| formula | system | method | remark | result |
|---|---|---|---|---|
| a-InGaZnO4 cooled at a rate of 270 × 10¹² K/s | Zn atom (bonded to 4 O at 1.89 to 2.07 Å), undefected host, quenched structure no. 2 | HSE06 on r2SCAN geometries | such values missed their lab check; a learned potential made the glass | quadrupole coupling C_Q of ⁶⁷Zn 29.2 MHz |
| amorphous In-Zn-O with In:Zn = 1:5 | Zn atom (bonded to 4 O at 1.90 to 2.00 Å), undefected host, quenched structure no. 1 | DFT (r2SCAN) | such values missed their lab check; a learned potential made the glass | quadrupole coupling C_Q of ⁶⁷Zn -15.8 MHz; field-gradient asymmetry η 0.71 |
| amorphous In-Ga-Zn-O (In:Ga:Zn = 4:1:1) | Zn atom (neighbours O at 1.93, 1.95, 2.18 and 2.19 Å; H at 1.90 Å; nearest metal In at 2.76 Å; 1.9 Å from the defect) at an O vacancy holding two H (charge +2; as one H on metal and a hydroxyl; the missing O was bonded to 3 In and 1 Zn; nearest metals Zn at 1.9 Å, In at 2.1 Å, In at 2.2 Å, In at 2.4 Å and In at 3.6 Å) | DFT (r2SCAN) | such values missed their lab check; a learned potential made the glass | quadrupole coupling C_Q of ⁶⁷Zn 29.1 MHz; field-gradient asymmetry η 0.69 |
| amorphous In-Ga-Zn-O (In:Ga:Zn = 2:1:3) | Zn atom (bonded to 3 O at 1.87 to 1.93 Å), undefected host, quenched structure no. 1 | HSE06 on r2SCAN geometries | such values missed their lab check; a learned potential made the glass | quadrupole coupling C_Q of ⁶⁷Zn 54.4 MHz |
| amorphous In-Zn oxide (In:Zn = 1:1) | Zn atom (bonded to 4 O; 3.17 Å from the defect) (the higher in coupling of 2 such) at an O vacancy holding two H (charge +2; as one H on metal and a hydroxyl; the missing O was bonded to 3 In and 1 Zn; nearest metals Zn at 1.9 Å, In at 2.2 Å, In at 2.2 Å, In at 2.7 Å and Zn at 3.3 Å) | LAK on r2SCAN geometries | such values missed their lab check; a learned potential made the glass; the structure isn't a minimum in HSE06 | quadrupole coupling C_Q of ⁶⁷Zn -14.1 MHz |
| amorphous In-Ga-Zn oxide (In:Ga:Zn = 1:3:6) | Zn atom (neighbours O at 2.01, 2.08 and 2.11 Å; H at 1.70 Å; nearest metal Ga at 2.97 Å; 1.7 Å from the defect) at interstitial H (charge -1; as H on metal; nearest metals Zn at 1.7 Å, Zn at 1.7 Å, Zn at 2.9 Å, Ga at 3.0 Å and Zn at 3.3 Å) | HSE06 on r2SCAN geometries | such values missed their lab check; a learned potential made the glass; usually not the lowest form at this charge; includes a lasting rearrangement of the glass | quadrupole coupling C_Q of ⁶⁷Zn -12.8 MHz; field-gradient asymmetry η 0.54 |
| amorphous In-Zn oxide (In:Zn = 1:3) | Zn atom (bonded to 4 O; 3.68 Å from the defect) at an O vacancy (charge +2; the missing O was bonded to 1 In and 3 Zn; nearest metals Zn at 2.0 Å, Zn at 2.3 Å, In at 2.6 Å, Zn at 2.7 Å and Zn at 3.3 Å) | HSE06 on r2SCAN geometries | such values missed their lab check; a learned potential made the glass | quadrupole coupling C_Q of ⁶⁷Zn 30.9 MHz |
| amorphous In-Ga-Zn-O (In:Ga:Zn = 2:1:1) | Zn atom (bonded to 4 O; 2.42 Å from the defect) at interstitial H (charge -1; as H on metal; nearest metals In at 1.8 Å, In at 2.3 Å, Zn at 2.4 Å, Zn at 3.0 Å and Zn at 3.1 Å) | LAK on r2SCAN geometries | such values missed their lab check; a learned potential made the glass; usually not the lowest form at this charge | quadrupole coupling C_Q of ⁶⁷Zn 17.9 MHz |
| amorphous In-Ga-Zn-O (In:Ga:Zn = 2:1:2) | Zn atom (bonded to 4 O; 2.97 Å from the defect) at interstitial H (charge -1; as a hydroxyl; nearest metals In at 2.6 Å, In at 2.6 Å, Zn at 2.7 Å, Zn at 2.8 Å and Zn at 3.0 Å) | LAK on r2SCAN geometries | such values missed their lab check; a learned potential made the glass; it may ionize in a larger cell; metals trap two of the electrons, and in HSE06 such forms are almost never as stable as charge +1; includes a lasting rearrangement of the glass | quadrupole coupling C_Q of ⁶⁷Zn -21.8 MHz |
| amorphous In-Ga-Zn-O (In:Ga:Zn = 4:2:3) | Zn atom (bonded to 4 O; 3.13 Å from the defect) at an O vacancy (charge +2; the missing O was bonded to 2 In, 1 Ga and 1 Zn; nearest metals Zn at 2.0 Å, In at 2.2 Å, Ga at 2.3 Å, In at 2.6 Å and Zn at 3.1 Å) | LAK on r2SCAN geometries | such values missed their lab check; a learned potential made the glass | quadrupole coupling C_Q of ⁶⁷Zn -15.8 MHz |
| amorphous In-Ga-Zn oxide (In:Ga:Zn = 1:1:4) | Zn atom (bonded to 5 O; 3.75 Å from the defect) at an O vacancy holding two H (charge +2; as one H on metal and a hydroxyl; the missing O was bonded to 2 Ga and 1 Zn; nearest metals Ga at 1.8 Å, Zn at 1.9 Å, Ga at 2.0 Å, Ga at 3.2 Å and Ga at 3.4 Å) | HSE06 on r2SCAN geometries | such values missed their lab check; a learned potential made the glass | quadrupole coupling C_Q of ⁶⁷Zn 16.0 MHz |
| amorphous Ga-Zn-O with Ga:Zn = 1:2 | Zn atom (bonded to 3 O; to 4 O without the defect; 1.63 Å from the defect) at an O vacancy holding one H (charge -1; as H on metal; the missing O was bonded to 4 Zn; nearest metals Zn at 1.6 Å, Zn at 1.8 Å, Zn at 1.9 Å, Zn at 2.1 Å and Zn at 2.9 Å) | LAK on r2SCAN geometries | such values missed their lab check; a learned potential made the glass; it may ionize in a larger cell; metals trap two of the electrons, and in HSE06 such forms are almost never as stable as charge +1 | quadrupole coupling C_Q of ⁶⁷Zn -14.1 MHz |